* monoclinic Al1 Ga2 Sr2 (C2/m, monoclinic), germanium-for-gallium substitution (9-fold site), 1 out of 12: HSE03 density of states within about 0.4 eV of the Fermi level 0.404 states/eV per atom
* AgCuAl6 (Fm-3m): PBEsol (remark: doubtful) density of states within about 0.4 eV of the Fermi level 0.387 states/eV per atom
* trigonal Mo2 Ta1 (P3̄m1, trigonal), manganese-for-molybdenum substitution (next to 2 Mo and 6 Ta), 1 out of 24: PBEsol density of states within about 0.4 eV of the Fermi level 0.560 states/eV per atom
* tetragonal Ag1 Ba2 Ir3 Sn4 (P4̄m2, tetragonal), neutral iridium self-interstitial, 30 atoms per supercell: PBEsol density of states within about 0.4 eV of the Fermi level 0.626 states/eV per atom
* Ca3Ni7Si2 (R-3m): LDA density of states within about 0.4 eV of the Fermi level 0.576 states/eV per atom
* hexagonal C3 Mo2 W1 (P6̄2m, hexagonal): SCAN+rVV10 density of states within about 0.4 eV of the Fermi level 0.195 states/eV per atom
* tetragonal Ga2 Ir1 Ti5 (I4/mmm, tetragonal), neutral iridium-on-gallium antisite, 32 atoms per supercell: PBEsol density of states within about 0.4 eV of the Fermi level 0.882 states/eV per atom
* AuO (C2/c): AM05 density of states within about 0.4 eV of the Fermi level 0.234 states/eV per atom
* SrRhCoO6 (P312), neutral Co interstitial, 27-atom cell: optB88-vdW density of states within about 0.4 eV of the Fermi level 0.720 states/eV per atom, spin polarisation near the Fermi level -9.42 %, net spin moment of the cell 3.005 μB, largest spin moment on one atom 0.350 μB
* tetragonal Co2 Cr1 Zn2 (I4/mmm, tetragonal), neutral chromium-site vacancy, 25 atoms per supercell: HISS density of states within about 0.4 eV of the Fermi level 0.345 states/eV per atom
* tetragonal Ba2 O6 Ru1 Ta1 (P4/mmm, tetragonal): PBEsol density of states within about 0.4 eV of the Fermi level 0.278 states/eV per atom, largest spin moment on one atom 0.000 μB
* MoRh4 (I4/mmm): rMS-RPBEl density of states within about 0.4 eV of the Fermi level 1.066 states/eV per atom
* trigonal O9 Sr3 Ta2 Ti1 (P3̄m1, trigonal), neutral strontium-site vacancy (site 1 of 2), 45 atoms per supercell: LDA density of states within about 0.4 eV of the Fermi level 0.199 states/eV per atom
* tetragonal Hf1 Y1 Zn2 (P4/mmm, tetragonal), cadmium-for-zinc substitution, 1 out of 16: PBEsol density of states within about 0.4 eV of the Fermi level 0.723 states/eV per atom
* monoclinic Sb5 Se1 Y6 (C2/m, monoclinic), arsenic-for-antimony substitution (site 2 of 3), 1 out of 15: r2SCAN density of states within about 0.4 eV of the Fermi level 0.209 states/eV per atom
* hexagonal O1 Sc3 Zn1 (P6₃/m, hexagonal), carbon-for-oxygen substitution, 1 out of 6: LDA density of states within about 0.4 eV of the Fermi level 0.847 states/eV per atom